Formula  Space group  Case  measured  Method  Remark  Result
BaSrTi2O6 (barium strontium titanium oxide)  I4mm  -  Ba0.5Sr0.5TiO3 (alloy, Pm-3m): optical gap 3.05 eV (film, spin-coated at 5500 rpm on Si, annealed at 850 C, Tauc plot from reflectance)  DFT (PBEsol)  -  computed Eg 1.81 eV
MoSi4C5  P3m1  neutral vacant C site (VC) (site 5 of 5), supercell size: 40 atoms, reference: pure elements  -  DFT (r2SCAN)  -  energy of formation 0.90 eV
PtCoO2  R-3m  (11-20) surface, 4.2 Å film  -  DFT (PBEsol)  -  E_vac − EF 4.78 eV
YScN2  P3m1  neutral N vacancy (site 1 of 6), 36-atom cell  -  DFT (PBEsol)  -  mean outward displacement of first-shell atoms from the defect site 0.112 angstrom; maximum displacement of a host atom from its unrelaxed position 0.143 angstrom
MgSn5O6 (magnesium tin oxide)  Pmm2  -  -  rVV10  -  wavenumber of the lowest-lying optical phonon at the Brillouin zone centre (negative if imaginary) 48.37 cm^-1
(001) intermetallic WMo2 surface  I4/mmm  9.4 Å thick film  -  DFT (LDA)  doubtful: it includes the strain energy of another functional's geometry  surface energy γ 3.64 J/m^2
zinc-blende GaSb  -  -  -  DFT (PBE)  -  average volume per atom 30.0 Å³/atom
KLiSnN2 (potassium lithium tin nitride)  P-4m2  -  -  DFT (PBEsol)  -  bulk modulus B 58 GPa
(10-11) Ag surface  R-3m  9.8 Å thick film  -  DFT (r2SCAN)  -  mean nearest-neighbor separation 2.864 angstrom; slab thickness between the outermost nuclei 8.390 angstrom; minimum distance between any two atoms 2.838 angstrom
SiSn  Imm2  (100) surface, 6.3 Å film, hydrogen-capped  -  DFT (LDA)  -  IP 4.70 eV
SnGeSiN4  Pm  neutral vacant Ge site (VGe) (site 1 of 2), supercell of 28 atoms  -  DFT (PBEsol)  doubtful  net spin magnetisation per cell 4 μB; largest on-site spin moment 0.563 μB
(001) intermetallic RuPt4 surface  Immm  13.8 Å thick film  -  DFT (PBE)  -  density of states N(E) averaged over approximately EF ± 0.2 eV 1.114 states/eV per atom